Calculated properties

With PBE, we obtain for the Li-Cd compound Li3Cd (space group Fm-3m) (remark: doubtful: it includes the strain energy of another functional's geometry) a formation energy of -0.2 eV per atom.

With AM05, we obtain for Fe2Co6PdPtNi6 (space group I4mm) (remark: doubtful: it includes the strain energy of another functional's geometry) a formation energy of 0.0 eV per atom.

With MACE-MPA-0+D3(BJ) (machine-learned potential), we obtain for Al3SbP2 (space group Cc) a formation energy of -0.4 eV per atom.

Calculations on CoPtGeSi (space group Pmn21) with PBEsol yield a formation energy of -0.5 eV per atom.

Calculations on ordered Si0.5Ge0.5 (space group P1) with PBE yield a formation energy of 0.2 eV per atom.

Calculations on AlIn3P2Sb2 (space group Fmm2) with LDA (remark: doubtful: it includes the strain energy of another functional's geometry) yield a formation energy of -0.2 eV per atom.

With PBEsol, we obtain for the sodium silver oxide NaAgO2 (space group C2/m) a formation energy of -0.8 eV per atom.

When LiNbO3 (R3c) is measured, the formation enthalpy is -1338 kJ/mol. With PBEsol, we obtain for ferroelectric LiNbO3 a formation energy of -2.7 eV per atom.

Calculations on Si6Ge5C (space group P1) with PBEsol yield a formation energy of 0.1 eV per atom.

With SevenNet-l3i5 (machine-learned potential), we obtain for the Au-Cu-Sn compound AuCuSn8 (space group C222) a formation energy of 0.0 eV per atom.

When CdSiAs2 (I-42d) is measured, the formation enthalpy is -74.5 kJ/mol, or -0.193 eV/atom. Calculations on chalcopyrite CdSiAs2 with r2SCAN+D3(BJ) (remark: doubtful: it includes the strain energy of another functional's geometry) yield a formation energy of -0.2 eV per atom.

When Ta2O5 (phase not stated) is measured, the formation enthalpy is -489 kcal/mol (298 K). With PBE, we obtain for Ta2O5 (space group Cmmm) a formation energy of -2.9 eV per atom.

With PBE, we obtain for the yttrium scandium aluminum nitride Y2ScAl3N6 (space group Pmmm) a formation energy of -1.1 eV per atom.

Calculations on the vanadium molybdenum cobalt silicide VMoCo2Si2 (space group Pmn21) with MACE-MPA-0 (machine-learned potential) yield a formation energy of -0.6 eV per atom.

Calculations on the scandium gallium aluminum oxide ScGa2AlO6 (space group R3) with PBE yield a formation energy of -2.5 eV per atom.

Calculations on the titanium niobium oxide TiNbO4 (space group I-4m2) with PBE (remark: doubtful: it includes the strain energy of another functional's geometry) yield a formation energy of -2.8 eV per atom.